First-principles data

With r2SCAN+rVV10, we obtain for GdCl3 in P63/m a ΔE_rxn for hydrolytic decomposition yielding HCl of -0.07 eV per H₂O. With r2SCAN+U, we obtain for NbVCl6 in R-3 a largest atomic magnetic moment of 2.45 μB and a μ_0M_s of 0.00 T. Calculations on CsLuCdS3 in R3m with r2SCAN yield an E_f of -1.64 eV atom⁻¹. Calculations on Li2CuGeO4 in P4/nmm with r2SCAN yield a mass density of 3.83 g/cm³ and an E_coh of 4.45 eV atom⁻¹. With r2SCAN+rVV10, we obtain for NaLi2Zn3P3 in R3m an E_f of -0.55 eV atom⁻¹. Calculations on TlCu3O2 in P-3m1 with r2SCAN yield a mass density of 7.33 g/cm³, an energy above the convex hull of competing phases of 54 meV atom⁻¹ and an E_coh of 3.75 eV atom⁻¹. Calculations on Na3MgNbO5 in P-1 with the RPA on the volume (on PBEsol's orbitals) yield a RPA equilibrium volume of 11.33 Å³/atom. Calculations on NaLiBe2As2 in P4/nmm with r2SCAN+rVV10 yield an E_f of -0.54 eV atom⁻¹. With r2SCANh, we obtain for Cs2PtAu2(CN)4 in P-1 a calculated band gap of 2.72 eV. With r2SCAN, we obtain for Co4I3Br9 in R32 a magnetization M of 0.00 Bohr magnetons per atom. Calculations on K2CdPdF6 in P4/mmm with r2SCAN yield a largest atomic magnetic moment of 1.23 μB, a μ_0M_s of 0.00 T and a lowest energy among non-FM spin configurations, referenced to FM of -333 meV per magnetic atom. Calculations on ordered K0.5Na0.5Si4 in P21/c with r2SCAN+rVV10 yield a shear modulus of 17 GPa and a Young modulus of 43 GPa. Calculations on Ni11P2 in C2/m with PBE yield a largest atomic magnetic moment of 0.33 μB, a μ_0M_s of 0.05 T, an abs((N_↑ − N_↓)/(N_↑ + N_↓)) at EF of 11 % and a lowest energy among non-FM spin configurations, referenced to FM of 0.0 meV per magnetic atom. Calculations on CaHfMoO6 in P21212 with HSE06 yield a calculated band gap of 4.50 eV. Measurements on La2O3 (P-3m1) find a density of 6.51 g/cm³ (hexagonal, X-ray). Calculations on hexagonal La2O3 in P-3m1 with derived from the RPA on the volume (on PBEsol's orbitals) yield a density (RPA) of 6.59 g/cm³. Calculations on Ba2BN2H3 in Cm with r2SCAN yield a mass density of 4.17 g/cm³, an energy above the convex hull of competing phases of 99 meV atom⁻¹ and an E_coh of 4.14 eV atom⁻¹. Experimentally, UN (Fm-3m) has a cohesive energy of 1286 kJ/mol (heats of formation). Experimentally, UN (cubic, Fm-3m) has a density of 14.32 g/cm³ (theoretical density). With r2SCAN, we obtain for UN in R-3m a mass density of 14.14 g/cm³, an energy above the convex hull of competing phases of -113 meV atom⁻¹, an E_coh of 6.64 eV atom⁻¹ and a D(EF) of 0.60 per eV per atom. Calculations on Li2BaAg2S3 in P-4m2 with HSE06 yield a magnetization M of 0.00 Bohr magnetons per atom. With HSE06, we obtain for Ba4Zr3TiO12 in Im-3m a cell volume per atom of 14.2 Å³/atom. With PBEsol+DMFT at 600 K with a fixed double counting, paramagnetic, we obtain for Fe3B2 in P4/mbm (double counting: fixed, kelvin: 600) a charge gap of the paramagnetic DMFT solution of 0.0 eV, a m*/m_band (DMFT) of 3.2, a DMFT electronic specific heat coefficient per formula unit of 90.3 mJ/(mol K²), a largest screened local moment along one axis from paramagnetic DMFT of 1.4 μB and a largest equal-time local moment ⟨m_z²⟩^(1/2) from dynamical mean-field theory (DMFT) of 2.15 μB. Calculations on CaMg3SiN4 in I41/a with r2SCAN yield an E_f of -1.20 eV atom⁻¹. With PBE, we obtain for Hf2WO7 in P-3 a magnetization M of 0.00 Bohr magnetons per atom. Calculations on CdNiAlO4 in C2/c with r2SCAN+U yield a largest altermagnetic band splitting of 0.26 eV, an average AM spin splitting of 0.054 eV and an energy of the lowest non-altermagnetic order relative to the lowest altermagnetic order of 2.2 meV per magnetic atom. Calculations on SrLaTi2O6 in I-42m with r2SCAN yield an E_f of -3.51 eV atom⁻¹.